Relaxed structures from a DFT study of these cases:
- a layer of atomic F on the Si-terminated hexagonal MoSi2(10-11) surface; 5.6 F atoms/nm²
- subsurface interstitial F under the Si-terminated hexagonal MoSi2(10-11) surface
- inward diffusion of F at the Si-terminated hexagonal MoSi2(10-11) surface
- outward diffusion of F at the Si-terminated hexagonal MoSi2(10-11) surface
- the transition state for diffusion of F into the Si-terminated hexagonal MoSi2(10-11) surface

They can include metastable forms, forms that only their symmetry keeps from distorting, and reference structures, such as a clean host or a free molecule. Many lattices were held, and may come from another functional. Learned potentials proposed many of the starting structures, and made any amorphous part.

A slab (4 F, 18 Mo and 40 Si atoms), relaxed in rev-vdW-DF2 with the first 18 atoms held:
62
Lattice="8.0505 0 0 -2.6412 8.8361 0 0 0 23.8" pbc="T T F"
Si 4.406 2.539 5.5
Si 6.859 3.272 5.518
Si 3.085 6.957 5.5
Si 5.538 7.69 5.518
Si 1.932 0.578 6.096
Si 0.611 4.996 6.096
Mo 4.406 0.114 6.648
Si 6.879 0.835 6.639
Mo 3.085 4.532 6.648
Si 5.559 5.253 6.639
Mo 0.622 2.592 7.217
Mo -0.699 7.01 7.217
Si 3.085 2.107 7.795
Mo 5.548 2.862 7.786
Si 1.764 6.525 7.795
Mo 4.228 7.28 7.786
Si 0.632 0.189 8.338
Si -0.689 4.607 8.338
Si 5.503 0.476 8.893
Si 1.748 4.174 8.87
Si 4.177 4.892 8.896
Si 0.428 8.594 8.865
Si 7.309 2.185 9.506
Si 5.985 6.596 9.499
Si 4.208 2.444 10.046
Si 2.886 6.86 10.042
Mo 1.728 1.72 10.07
Mo 0.409 6.142 10.073
Mo 5.983 4.212 10.616
Mo 4.659 8.627 10.634
Mo 4.182 0.048 11.173
Si 0.405 3.709 11.218
Mo 2.862 4.456 11.179
Si -0.929 8.124 11.2
Si 5.958 1.793 11.77
Si 4.64 6.202 11.754
Si 0.355 1.343 12.322
Si -0.97 5.758 12.344
Si 2.821 2.112 12.376
Si 1.487 6.505 12.365
Si 4.608 3.819 13.006
Si 3.278 8.229 12.981
Mo -0.957 3.33 13.399
Mo -2.291 7.726 13.433
Si 0.241 8.464 13.438
Si 1.499 4.048 13.56
Mo 3.283 5.816 14.01
Mo 4.641 1.407 14.057
Mo 1.444 1.625 14.528
Mo 0.131 6.118 14.538
Si 7.071 0.834 14.738
Si 5.76 5.26 14.712
Si 3.193 3.342 15.316
Si 1.937 7.771 15.361
Si 4.404 7.359 15.601
Si -0.826 8.203 15.609
Si 5.806 3.043 15.734
Si 0.041 3.074 15.889
F 0.381 4.667 16.427
F 3.095 3.717 16.913
F 1.894 8.072 16.988
F 4.946 7.209 17.137

A slab (4 F, 18 Mo and 40 Si atoms), relaxed in rev-vdW-DF2 with the first 18 atoms held:
62
Lattice="8.0505 0 0 -2.6412 8.8361 0 0 0 23.8" pbc="T T F"
Si 4.406 2.539 5.5
Si 6.859 3.272 5.518
Si 3.085 6.957 5.5
Si 5.538 7.69 5.518
Si 1.932 0.578 6.096
Si 0.611 4.996 6.096
Mo 4.406 0.114 6.648
Si 6.879 0.835 6.639
Mo 3.085 4.532 6.648
Si 5.559 5.253 6.639
Mo 0.622 2.592 7.217
Mo -0.699 7.01 7.217
Si 3.085 2.107 7.795
Mo 5.548 2.862 7.786
Si 1.764 6.525 7.795
Mo 4.228 7.28 7.786
Si 0.632 0.189 8.338
Si -0.689 4.607 8.338
Si 5.501 0.473 8.892
Si 1.748 4.175 8.866
Si 4.181 4.891 8.892
Si 0.427 8.593 8.866
Si 7.306 2.178 9.5
Si 5.986 6.596 9.5
Si 4.211 2.442 10.044
Si 2.89 6.86 10.044
Mo 1.729 1.722 10.073
Mo 0.409 6.14 10.073
Mo 5.983 4.21 10.632
Mo 4.663 8.628 10.632
Mo 4.185 0.046 11.171
Si 0.394 3.705 11.198
Mo 2.865 4.464 11.171
Si -0.926 8.123 11.198
Si 5.966 1.789 11.762
Si 4.645 6.207 11.762
Si 0.361 1.34 12.34
Si -0.96 5.758 12.34
Si 2.827 2.109 12.368
Si 1.506 6.527 12.368
Si 4.62 3.823 12.988
Si 3.299 8.241 12.988
Mo -0.955 3.312 13.431
Si 1.551 4.071 13.435
Mo -2.275 7.73 13.431
Si 0.23 8.489 13.435
Mo 4.631 1.399 14.039
Mo 3.311 5.817 14.039
Mo 1.454 1.676 14.532
Mo 0.133 6.094 14.532
Si 7.115 0.851 14.749
Si 5.795 5.269 14.749
Si 3.244 3.351 15.364
Si 1.923 7.769 15.364
Si 5.752 2.984 15.611
Si 0.488 3.802 15.616
Si 4.431 7.402 15.611
Si -0.833 8.22 15.616
F 3.247 3.661 16.986
F 1.926 8.079 16.986
F 6.283 2.805 17.145
F 4.962 7.222 17.145

A slab (4 F, 18 Mo and 40 Si atoms), relaxed in rev-vdW-DF2 with the first 18 atoms held:
62
Lattice="8.0505 0 0 -2.6412 8.8361 0 0 0 23.8" pbc="T T F"
Si 4.406 2.539 5.5
Si 6.859 3.272 5.518
Si 3.085 6.957 5.5
Si 5.538 7.69 5.518
Si 1.932 0.578 6.096
Si 0.611 4.996 6.096
Mo 4.406 0.114 6.648
Si 6.879 0.835 6.639
Mo 3.085 4.532 6.648
Si 5.559 5.253 6.639
Mo 0.622 2.592 7.217
Mo -0.699 7.01 7.217
Si 3.085 2.107 7.795
Mo 5.548 2.862 7.786
Si 1.764 6.525 7.795
Mo 4.228 7.28 7.786
Si 0.632 0.189 8.338
Si -0.689 4.607 8.338
Si 5.5 0.477 8.897
Si 1.748 4.176 8.87
Si 4.179 4.895 8.897
Si 0.428 8.594 8.87
Si 7.307 2.186 9.506
Si 5.986 6.604 9.506
Si 4.206 2.442 10.045
Si 2.885 6.86 10.045
Mo 1.727 1.72 10.069
Mo 0.407 6.138 10.069
Mo 5.978 4.21 10.62
Mo 4.657 8.628 10.62
Mo 4.181 0.04 11.182
Si 0.404 3.711 11.216
Mo 2.86 4.458 11.182
Si -0.916 8.129 11.216
Si 5.954 1.786 11.769
Si 4.633 6.204 11.769
Si 0.352 1.345 12.321
Si -0.969 5.763 12.321
Si 2.809 2.093 12.372
Si 1.489 6.511 12.372
Si 4.597 3.813 13
Si 3.276 8.231 13
Mo -0.956 3.333 13.397
Mo -2.277 7.751 13.397
Si 1.512 4.026 13.556
Si 0.192 8.444 13.556
Mo 4.622 1.405 14.032
Mo 3.302 5.823 14.032
Mo 1.431 1.643 14.523
Mo 0.111 6.061 14.523
Si 7.049 0.813 14.741
Si 5.728 5.232 14.741
Si 3.201 3.348 15.313
Si 1.88 7.766 15.313
Si 5.768 2.986 15.723
Si 4.447 7.404 15.723
Si 0.003 3.091 15.851
Si -1.318 7.509 15.851
F 1.695 0.234 16.438
F 0.375 4.652 16.439
F 3.08 3.686 16.92
F 1.759 8.105 16.92

A slab (4 F, 18 Mo and 40 Si atoms), relaxed in rev-vdW-DF2 with the first 18 atoms held:
62
Lattice="8.0505 0 0 -2.6412 8.8361 0 0 0 23.8" pbc="T T F"
Si 4.406 2.539 5.5
Si 6.859 3.272 5.518
Si 3.085 6.957 5.5
Si 5.538 7.69 5.518
Si 1.932 0.578 6.096
Si 0.611 4.996 6.096
Mo 4.406 0.114 6.648
Si 6.879 0.835 6.639
Mo 3.085 4.532 6.648
Si 5.559 5.253 6.639
Mo 0.622 2.592 7.217
Mo -0.699 7.01 7.217
Si 3.085 2.107 7.795
Mo 5.548 2.862 7.786
Si 1.764 6.525 7.795
Mo 4.228 7.28 7.786
Si 0.632 0.189 8.338
Si -0.689 4.607 8.338
Si 5.497 0.48 8.9
Si 1.749 4.175 8.872
Si 4.178 4.898 8.897
Si 0.427 8.593 8.874
Si 7.31 2.184 9.502
Si 5.991 6.605 9.503
Si 4.198 2.445 10.049
Si 2.88 6.861 10.05
Mo 1.731 1.721 10.072
Mo 0.413 6.138 10.069
Mo 5.979 4.207 10.609
Mo 4.662 8.623 10.608
Mo 4.176 0.041 11.195
Si 0.407 3.713 11.221
Mo 2.864 4.461 11.186
Si -0.914 8.126 11.233
Si 5.95 1.771 11.746
Si 4.635 6.2 11.745
Si 0.341 1.343 12.326
Si -0.979 5.762 12.315
Si 2.787 2.084 12.397
Si 1.472 6.517 12.392
Si 4.577 3.805 13.013
Si 3.254 8.223 13.024
Mo 7.057 3.32 13.358
Mo 5.722 7.733 13.354
Si 1.491 4.033 13.595
Si 0.145 8.445 13.631
Mo 4.619 1.399 14.044
Mo 3.293 5.814 14.051
Mo 1.395 1.662 14.535
Mo 0.073 6.024 14.539
Si 7.065 0.817 14.718
Si 5.736 5.271 14.717
Si 3.222 3.319 15.333
Si 1.88 7.682 15.334
Si 5.89 2.937 15.694
Si 4.574 7.376 15.711
Si 0.123 3.629 15.767
Si -1.157 7.327 16.333
F 1.679 0.209 16.383
F 3.174 3.679 16.935
F 1.823 8.177 16.898
F -0.917 7.028 17.905

A slab (4 F, 18 Mo and 40 Si atoms), relaxed in rev-vdW-DF2 with the first 18 atoms held:
62
Lattice="8.0505 0 0 -2.6412 8.8361 0 0 0 23.8" pbc="T T F"
Si 4.406 2.539 5.5
Si 6.859 3.272 5.518
Si 3.085 6.957 5.5
Si 5.538 7.69 5.518
Si 1.932 0.578 6.096
Si 0.611 4.996 6.096
Mo 4.406 0.114 6.648
Si 6.879 0.835 6.639
Mo 3.085 4.532 6.648
Si 5.559 5.253 6.639
Mo 0.622 2.592 7.217
Mo -0.699 7.01 7.217
Si 3.085 2.107 7.795
Mo 5.548 2.862 7.786
Si 1.764 6.525 7.795
Mo 4.228 7.28 7.786
Si 0.632 0.189 8.338
Si -0.689 4.607 8.338
Si 5.5 0.478 8.896
Si 1.748 4.175 8.868
Si 4.176 4.899 8.895
Si 0.426 8.592 8.875
Si 7.308 2.184 9.502
Si 5.986 6.603 9.51
Si 4.199 2.441 10.05
Mo 1.727 1.717 10.068
Mo 0.409 6.137 10.068
Si 2.883 6.857 10.056
Mo 5.974 4.204 10.608
Mo 4.657 8.625 10.618
Mo 4.181 0.04 11.193
Si 0.405 3.712 11.209
Mo 2.859 4.456 11.178
Si -0.913 8.128 11.231
Si 5.952 1.769 11.745
Si 4.62 6.201 11.766
Si 0.339 1.348 12.322
Si -0.986 5.763 12.301
Si 2.798 2.078 12.392
Si 1.484 6.521 12.401
Si 4.574 3.791 13.009
Si 3.237 8.234 13.074
Mo -0.994 3.325 13.355
Mo -2.302 7.737 13.377
Si 1.503 4.036 13.536
Si 0.188 8.437 13.559
Mo 4.588 1.417 14.112
Mo 3.303 5.805 14.061
Mo 1.42 1.679 14.513
Mo 0.063 6.03 14.535
Si 7.074 0.898 14.73
Si 5.713 5.233 14.729
Si 3.194 3.405 15.36
Si 5.894 3.015 15.722
Si 0.156 3.623 15.726
Si 4.431 7.523 15.702
Si 1.836 7.077 15.925
Si -1.328 7.503 15.866
F 1.775 8.798 16.024
F 1.69 0.255 16.401
F 3.16 3.626 16.99
F 1.949 6.786 17.517

A slab (4 F, 18 Mo and 40 Si atoms), relaxed in rev-vdW-DF2 with the first 18 atoms held:
62
Lattice="8.0505 0 0 -2.6412 8.8361 0 0 0 23.8" pbc="T T F"
Si 4.406 2.539 5.5
Si 6.859 3.272 5.518
Si 3.085 6.957 5.5
Si 5.538 7.69 5.518
Si 1.932 0.578 6.096
Si 0.611 4.996 6.096
Mo 4.406 0.114 6.648
Si 6.879 0.835 6.639
Mo 3.085 4.532 6.648
Si 5.559 5.253 6.639
Mo 0.622 2.592 7.217
Mo -0.699 7.01 7.217
Si 3.085 2.107 7.795
Mo 5.548 2.862 7.786
Si 1.764 6.525 7.795
Mo 4.228 7.28 7.786
Si 0.632 0.189 8.338
Si -0.689 4.607 8.338
Si 5.51 0.488 8.887
Si 1.743 4.168 8.872
Si 4.187 4.88 8.889
Si 0.426 8.601 8.865
Si 7.313 2.193 9.511
Si 5.995 6.589 9.506
Si 4.213 2.443 10.032
Si 2.927 6.884 9.965
Mo 1.729 1.728 10.076
Mo 0.409 6.122 10.125
Mo 5.977 4.207 10.63
Mo 4.682 8.627 10.623
Mo 4.196 0.071 11.145
Si 0.392 3.713 11.247
Mo 2.888 4.452 11.162
Si -0.918 8.094 11.218
Si 5.943 1.776 11.751
Si 4.664 6.201 11.775
Si 1.832 6.49 12.144
Si 0.318 1.351 12.342
Si 2.77 2.211 12.386
Si -1.011 5.686 12.429
Si 4.585 3.813 13.033
Si 3.289 8.261 13.038
Mo 7.023 3.274 13.412
Si -0.005 8.802 13.384
F 0.782 7.22 13.526
Mo 5.724 7.737 13.452
Si 1.441 4.083 13.645
Mo 4.563 1.39 14.075
Mo 3.33 5.772 14.077
Mo 1.336 1.701 14.574
Si 7.004 0.86 14.795
Mo -0.063 5.857 14.829
Si 5.639 5.141 14.885
Si 3.191 3.348 15.367
Si 1.803 7.847 15.691
Si 5.767 2.851 15.787
Si 4.375 7.447 15.761
Si -0.001 3.515 15.853
Si -1.375 7.521 15.961
F 1.59 0.282 16.5
F 3.09 3.667 16.98
F 1.801 8.192 17.294

A slab (4 F, 18 Mo and 40 Si atoms), relaxed in rev-vdW-DF2 with the first 18 atoms held:
62
Lattice="8.0505 0 0 -2.6412 8.8361 0 0 0 23.8" pbc="T T F"
Si 4.406 2.539 5.5
Si 6.859 3.272 5.518
Si 3.085 6.957 5.5
Si 5.538 7.69 5.518
Si 1.932 0.578 6.096
Si 0.611 4.996 6.096
Mo 4.406 0.114 6.648
Si 6.879 0.835 6.639
Mo 3.085 4.532 6.648
Si 5.559 5.253 6.639
Mo 0.622 2.592 7.217
Mo -0.699 7.01 7.217
Si 3.085 2.107 7.795
Mo 5.548 2.862 7.786
Si 1.764 6.525 7.795
Mo 4.228 7.28 7.786
Si 0.632 0.189 8.338
Si -0.689 4.607 8.338
Si 5.502 0.456 8.879
Si 1.754 4.192 8.875
Si 4.189 4.913 8.899
Si 0.431 8.582 8.886
Si -0.637 2.224 9.41
Si 6.004 6.608 9.503
Si 4.121 2.515 10.011
Mo 1.757 1.707 10.084
Mo 0.409 6.137 10.087
Si 2.892 6.861 10.073
Mo 5.992 4.194 10.628
Mo 4.689 8.627 10.627
Mo 4.169 0.016 11.22
Si 0.422 3.705 11.226
Mo 2.865 4.469 11.205
Si 5.977 1.745 11.285
Si -0.918 8.114 11.257
Si 4.654 6.199 11.791
Si 0.475 1.342 12.329
Si -0.939 5.772 12.348
Si 2.852 2.074 12.42
Si 1.482 6.5 12.418
F 6.123 1.723 13.031
Si 4.578 3.833 13.09
Si 3.208 8.123 13.101
Mo -0.853 3.483 13.408
Mo 5.722 7.757 13.47
Si 1.547 4.058 13.623
Si 0.117 8.454 13.662
Mo 3.333 5.774 14.11
Mo 4.477 1.303 14.244
Mo 1.314 1.696 14.613
Si 5.795 5.31 14.637
Mo 0.112 6.078 14.606
Si 6.982 0.502 15.079
Si 3.204 3.261 15.398
Si 1.804 7.746 15.5
Si 6.14 2.682 15.758
Si 0.188 3.765 15.825
Si 4.456 7.192 15.937
Si -1.304 7.487 15.969
F 1.591 0.252 16.535
F 3.286 3.652 16.992
F 1.787 7.966 17.134

A slab (4 F, 18 Mo and 40 Si atoms), relaxed in rev-vdW-DF2 with the first 18 atoms held:
62
Lattice="8.0505 0 0 -2.6412 8.8361 0 0 0 23.8" pbc="T T F"
Si 4.406 2.539 5.5
Si 6.859 3.272 5.518
Si 3.085 6.957 5.5
Si 5.538 7.69 5.518
Si 1.932 0.578 6.096
Si 0.611 4.996 6.096
Mo 4.406 0.114 6.648
Si 6.879 0.835 6.639
Mo 3.085 4.532 6.648
Si 5.559 5.253 6.639
Mo 0.622 2.592 7.217
Mo -0.699 7.01 7.217
Si 3.085 2.107 7.795
Mo 5.548 2.862 7.786
Si 1.764 6.525 7.795
Mo 4.228 7.28 7.786
Si 0.632 0.189 8.338
Si -0.689 4.607 8.338
Si 5.5 0.478 8.897
Si 1.748 4.176 8.871
Si 4.178 4.899 8.897
Si 0.429 8.593 8.874
Si 7.313 2.186 9.499
Si 5.983 6.605 9.506
Si 4.203 2.442 10.044
Mo 1.735 1.719 10.069
Mo 0.41 6.143 10.064
Si 2.887 6.861 10.05
Mo 5.979 4.212 10.612
Mo 4.657 8.625 10.614
Mo 4.178 0.036 11.198
Si 0.412 3.715 11.211
Mo 2.866 4.468 11.183
Si -0.927 8.126 11.23
Si 5.955 1.767 11.738
Si 4.627 6.214 11.789
Si 0.368 1.346 12.305
Si -0.988 5.779 12.299
Si 2.799 2.098 12.384
Si 1.495 6.495 12.381
Si 4.588 3.809 12.991
Si 3.264 8.228 13.061
Mo -0.977 3.315 13.338
Mo -2.31 7.763 13.42
Si 1.532 4.039 13.581
Si 0.162 8.459 13.571
Mo 4.632 1.4 14.025
Mo 3.326 5.841 14.107
Mo 1.437 1.681 14.522
Mo 0.086 5.988 14.484
Si 7.088 1.01 14.587
Si 5.76 5.137 14.752
Si 1.79 7.675 15.283
Si 3.238 3.348 15.36
Si 5.899 2.935 15.748
Si 0.151 3.6 15.745
Si 4.508 7.161 15.897
Si -1.262 7.414 15.889
F 1.654 0.182 16.423
F 1.606 8.103 16.848
F 3.176 3.628 16.98
F 4.1 8.229 17.083

A slab (4 F, 18 Mo and 40 Si atoms), relaxed in rev-vdW-DF2 with the first 18 atoms held:
62
Lattice="8.0505 0 0 -2.6412 8.8361 0 0 0 23.8" pbc="T T F"
Si 4.406 2.539 5.5
Si 6.859 3.272 5.518
Si 3.085 6.957 5.5
Si 5.538 7.69 5.518
Si 1.932 0.578 6.096
Si 0.611 4.996 6.096
Mo 4.406 0.114 6.648
Si 6.879 0.835 6.639
Mo 3.085 4.532 6.648
Si 5.559 5.253 6.639
Mo 0.622 2.592 7.217
Mo -0.699 7.01 7.217
Si 3.085 2.107 7.795
Mo 5.548 2.862 7.786
Si 1.764 6.525 7.795
Mo 4.228 7.28 7.786
Si 0.632 0.189 8.338
Si -0.689 4.607 8.338
Si 5.488 0.48 8.904
Si 1.743 4.184 8.87
Si 4.177 4.897 8.898
Si 0.426 8.594 8.87
Si 7.305 2.171 9.496
Si 5.976 6.6 9.523
Mo 1.713 1.708 10.052
Si 4.184 2.483 10.08
Mo 0.41 6.159 10.072
Si 2.904 6.842 10.065
Mo 6.038 4.209 10.558
Mo 4.642 8.616 10.641
Mo 4.16 0.037 11.177
Si 0.397 3.706 11.214
Mo 2.796 4.468 11.152
Si -0.938 8.107 11.227
Si 5.94 1.806 11.706
Si 4.652 6.067 11.831
Si 0.342 1.36 12.304
Si 2.794 2.12 12.331
Si -0.972 5.738 12.343
Si 1.492 6.515 12.395
Si 3.278 8.27 12.972
Mo -0.991 3.326 13.397
F 4.903 3.61 13.359
Mo 5.743 7.703 13.433
Si 1.622 4.028 13.511
Si 0.165 8.514 13.523
Mo 4.654 1.489 13.984
Mo 3.241 5.964 14.206
Mo 1.381 1.693 14.495
Mo 0.146 6.078 14.596
Si 7.065 0.867 14.74
Si 5.734 5.414 14.922
Si 1.88 7.986 15.234
Si 3.126 3.266 15.485
Si 0.161 3.511 15.726
Si 4.485 7.533 15.84
Si 5.836 3.206 15.877
Si -1.253 7.588 15.886
Si 1.994 5.192 16.273
F 1.741 0.323 16.452
F 1.771 8.337 16.841
F 2.155 5.68 17.809

A slab (4 F, 18 Mo and 40 Si atoms), relaxed in rev-vdW-DF2 with the first 18 atoms held:
62
Lattice="8.0505 0 0 -2.6412 8.8361 0 0 0 23.8" pbc="T T F"
Si 4.406 2.539 5.5
Si 6.859 3.272 5.518
Si 3.085 6.957 5.5
Si 5.538 7.69 5.518
Si 1.932 0.578 6.096
Si 0.611 4.996 6.096
Mo 4.406 0.114 6.648
Si 6.879 0.835 6.639
Mo 3.085 4.532 6.648
Si 5.559 5.253 6.639
Mo 0.622 2.592 7.217
Mo -0.699 7.01 7.217
Si 3.085 2.107 7.795
Mo 5.548 2.862 7.786
Si 1.764 6.525 7.795
Mo 4.228 7.28 7.786
Si 0.632 0.189 8.338
Si -0.689 4.607 8.338
Si 0.413 8.601 8.845
Si 5.499 0.487 8.888
Si 1.748 4.17 8.879
Si 4.184 4.892 8.902
Si 7.3 2.184 9.514
Si 5.985 6.597 9.533
Si 2.896 6.861 9.995
Mo 1.738 1.725 10.078
Si 4.23 2.444 10.051
Mo 0.408 6.121 10.078
Mo 5.966 4.199 10.649
Mo 4.698 8.633 10.57
Mo 4.11 0.135 11.072
Mo 2.86 4.443 11.191
Si 0.386 3.651 11.253
Si -0.9 8.098 11.273
Si 5.965 1.678 11.841
Si 4.583 6.234 11.811
Si 0.329 1.271 12.401
Si 2.784 2.085 12.398
Si -1.062 5.734 12.365
Si 1.376 6.03 12.434
F 2.29 7.59 12.383
Si 4.593 3.796 13.037
Mo -0.979 3.278 13.433
Mo -2.257 7.702 13.467
Si 1.56 3.941 13.732
Si 0.141 8.485 13.684
Si 3.465 8.32 13.768
Mo 4.591 1.407 14.087
Mo 3.343 5.714 14.256
Mo 1.456 1.645 14.591
Mo 0.104 5.966 14.576
Si 5.754 5.167 14.825
Si 7.144 1.144 15.175
Si 1.777 7.622 15.409
Si 3.281 3.341 15.466
Si 0.143 3.566 15.842
Si 5.815 3.007 15.868
Si 4.526 7.349 15.906
Si -1.246 7.495 15.913
F 1.769 0.189 16.558
F 1.811 8.13 16.966
F 3.102 3.539 17.095

A slab (4 F, 18 Mo and 40 Si atoms), relaxed in rev-vdW-DF2 with the first 18 atoms held:
62
Lattice="8.0505 0 0 -2.6412 8.8361 0 0 0 23.8" pbc="T T F"
Si 4.406 2.539 5.5
Si 6.859 3.272 5.518
Si 3.085 6.957 5.5
Si 5.538 7.69 5.518
Si 1.932 0.578 6.096
Si 0.611 4.996 6.096
Mo 4.406 0.114 6.648
Si 6.879 0.835 6.639
Mo 3.085 4.532 6.648
Si 5.559 5.253 6.639
Mo 0.622 2.592 7.217
Mo -0.699 7.01 7.217
Si 3.085 2.107 7.795
Mo 5.548 2.862 7.786
Si 1.764 6.525 7.795
Mo 4.228 7.28 7.786
Si 0.632 0.189 8.338
Si -0.689 4.607 8.338
Si 5.497 0.466 8.924
Si 1.741 4.172 8.881
Si 4.189 4.885 8.892
Si 0.421 8.601 8.87
Si 7.285 2.19 9.53
Si 6.007 6.6 9.512
Si 4.172 2.448 10.038
Si 2.906 6.795 9.956
Mo 1.689 1.747 10.059
Mo 0.422 6.133 10.094
Mo 5.958 4.211 10.638
Mo 4.768 8.621 10.596
Mo 4.017 0.088 11.159
Mo 2.851 4.472 11.198
Si 0.393 3.704 11.255
Si -0.925 8.103 11.261
Si 5.889 1.871 11.788
Si 4.67 6.188 11.817
F 3.176 8.197 12.008
Si 0.29 1.311 12.412
Si 2.752 2.097 12.389
Si -0.982 5.734 12.37
Si 1.405 6.416 12.46
Si 4.568 3.821 13.05
Mo -0.978 3.328 13.431
Mo -2.212 7.717 13.492
Si 1.518 4.012 13.614
Si 0.229 8.455 13.593
Si 3.399 8.262 13.805
Mo 4.591 1.437 14.084
Mo 3.291 5.798 14.138
Mo 1.456 1.666 14.568
Mo 0.079 5.982 14.603
Si 5.722 5.226 14.813
Si 7.142 1.111 15.062
Si 3.224 3.368 15.407
Si 1.715 7.622 15.487
Si 5.826 3.043 15.824
Si 0.145 3.586 15.814
Si 4.501 7.392 15.924
Si -1.263 7.505 15.924
F 1.762 0.219 16.522
F 3.107 3.644 17.029
F 1.783 8.131 17.039

A slab (4 F, 18 Mo and 40 Si atoms), relaxed in rev-vdW-DF2 with the first 18 atoms held:
62
Lattice="8.0505 0 0 -2.6412 8.8361 0 0 0 23.8" pbc="T T F"
Si 4.406 2.539 5.5
Si 6.859 3.272 5.518
Si 3.085 6.957 5.5
Si 5.538 7.69 5.518
Si 1.932 0.578 6.096
Si 0.611 4.996 6.096
Mo 4.406 0.114 6.648
Si 6.879 0.835 6.639
Mo 3.085 4.532 6.648
Si 5.559 5.253 6.639
Mo 0.622 2.592 7.217
Mo -0.699 7.01 7.217
Si 3.085 2.107 7.795
Mo 5.548 2.862 7.786
Si 1.764 6.525 7.795
Mo 4.228 7.28 7.786
Si 0.632 0.189 8.338
Si -0.689 4.607 8.338
Si 5.499 0.483 8.902
Si 1.754 4.176 8.868
Si 4.182 4.914 8.912
Si 0.425 8.602 8.871
Si 7.296 2.187 9.513
Si 5.978 6.621 9.566
Mo 0.398 6.138 9.889
Mo 1.734 1.737 10.089
Si 4.204 2.462 10.059
Si 2.841 6.873 10.094
Mo 5.957 4.199 10.65
Mo 4.64 8.64 10.631
Mo 4.183 0.036 11.213
Si 0.393 3.66 11.23
Mo 2.844 4.502 11.233
Si -0.949 8.267 11.246
Si 5.938 1.795 11.777
Si 4.608 6.259 11.78
F 0.071 6.069 11.908
Si 0.352 1.348 12.374
Si 2.798 2.113 12.429
Si 1.716 6.656 12.612
Si -1.418 5.566 12.843
Si 4.574 3.824 13.119
Si 3.369 8.343 13.118
Mo 7.067 3.267 13.453
Mo -2.267 7.792 13.467
Si 1.503 4.063 13.628
Si 0.195 8.429 13.649
Mo 4.616 1.41 14.092
Mo 3.38 5.831 14.183
Mo 1.45 1.677 14.563
Mo 0.127 6.014 14.782
Si 7.095 0.916 14.889
Si 5.736 5.148 15.182
Si 3.221 3.329 15.401
Si 1.863 7.776 15.465
Si 0.158 3.544 15.827
Si 4.482 7.483 15.809
Si 5.87 2.879 15.872
Si -1.276 7.542 16.007
F 1.704 0.298 16.527
F 3.167 3.648 17.016
F 1.811 8.238 17.044

A slab (4 F, 18 Mo and 40 Si atoms), relaxed in rev-vdW-DF2 with the first 18 atoms held:
62
Lattice="8.0505 0 0 -2.6412 8.8361 0 0 0 23.8" pbc="T T F"
Si 4.406 2.539 5.5
Si 6.859 3.272 5.518
Si 3.085 6.957 5.5
Si 5.538 7.69 5.518
Si 1.932 0.578 6.096
Si 0.611 4.996 6.096
Mo 4.406 0.114 6.648
Si 6.879 0.835 6.639
Mo 3.085 4.532 6.648
Si 5.559 5.253 6.639
Mo 0.622 2.592 7.217
Mo -0.699 7.01 7.217
Si 3.085 2.107 7.795
Mo 5.548 2.862 7.786
Si 1.764 6.525 7.795
Mo 4.228 7.28 7.786
Si 0.632 0.189 8.338
Si -0.689 4.607 8.338
Si 0.461 8.572 8.849
Si 5.512 0.484 8.894
Si 1.743 4.183 8.886
Si 4.157 4.861 8.908
Si 5.967 6.519 9.388
Si 7.268 2.216 9.524
Mo 1.628 1.833 9.997
Si 4.182 2.417 10.09
Mo 0.431 6.161 10.117
Si 2.934 6.85 10.074
Mo 5.97 4.223 10.641
Mo 4.676 8.645 10.607
Mo 2.868 4.476 11.211
Mo 1.784 8.823 11.242
F 2.367 0.307 11.335
Si 0.408 3.727 11.254
Si -1.227 7.693 11.257
Si 5.981 1.804 11.767
Si 4.619 6.199 11.832
Si 0.306 1.36 12.363
Si 2.843 2.291 12.528
Si -0.926 5.651 12.463
Si 1.481 6.539 12.463
Si 4.653 3.846 13.055
Si 3.314 8.229 13.113
Mo -0.97 3.303 13.432
Mo -2.273 7.72 13.489
Si 1.511 4.051 13.665
Si 0.202 8.411 13.844
Mo 4.626 1.401 14.08
Mo 3.326 5.808 14.112
Mo 1.457 1.664 14.546
Mo 0.124 5.983 14.639
Si 7.098 0.88 14.798
Si 5.741 5.196 14.867
Si 3.261 3.347 15.384
Si 1.936 7.672 15.418
Si 5.883 2.953 15.792
Si 0.159 3.549 15.827
Si 4.496 7.434 15.786
Si -1.271 7.44 16.022
F 1.685 0.194 16.565
F 3.157 3.644 17
F 1.804 8.124 16.991

A slab (4 F, 18 Mo and 40 Si atoms), relaxed in rev-vdW-DF2 with the first 18 atoms held:
62
Lattice="8.0505 0 0 -2.6412 8.8361 0 0 0 23.8" pbc="T T F"
Si 4.406 2.539 5.5
Si 6.859 3.272 5.518
Si 3.085 6.957 5.5
Si 5.538 7.69 5.518
Si 1.932 0.578 6.096
Si 0.611 4.996 6.096
Mo 4.406 0.114 6.648
Si 6.879 0.835 6.639
Mo 3.085 4.532 6.648
Si 5.559 5.253 6.639
Mo 0.622 2.592 7.217
Mo -0.699 7.01 7.217
Si 3.085 2.107 7.795
Mo 5.548 2.862 7.786
Si 1.764 6.525 7.795
Mo 4.228 7.28 7.786
Si 0.632 0.189 8.338
Si -0.689 4.607 8.338
Si 5.495 0.477 8.903
Si 1.753 4.177 8.89
Si 4.187 4.911 8.881
Si 0.428 8.588 8.874
Si 7.305 2.175 9.51
Si 5.986 6.609 9.511
Si 4.216 2.456 10.009
Mo 1.73 1.724 10.073
Mo 0.429 6.145 10.081
Si 2.911 6.836 10.074
Mo 6.014 4.225 10.537
Mo 4.638 8.619 10.632
Mo 4.158 0.057 11.205
Si 0.412 3.706 11.22
Mo 2.864 4.509 11.191
Si -0.943 8.101 11.237
Si 5.912 1.869 11.763
Si 4.669 6.094 11.843
Si 0.254 1.335 12.318
Si -0.984 5.701 12.338
Si 2.664 1.89 12.36
Si 1.475 6.533 12.408
F 3.901 3.238 12.69
Si 3.282 8.258 12.979
Mo -0.915 3.318 13.407
Mo 5.729 7.704 13.434
Si 1.5 4.043 13.554
Si 0.141 8.44 13.582
Mo 4.631 1.411 14.019
Mo 3.184 5.95 14.206
Mo 1.4 1.67 14.5
Si 5.641 5.264 14.555
Mo 0.107 6.057 14.58
Si 7.035 0.851 14.766
Si 1.893 7.981 15.27
Si 3.172 3.337 15.418
Si 5.704 3.162 15.651
Si 0.048 3.421 15.81
Si 4.468 7.47 15.814
Si -1.303 7.491 15.943
Si 1.875 5.114 16.294
F 1.69 0.27 16.425
F 1.73 8.276 16.88
F 2.022 5.612 17.828
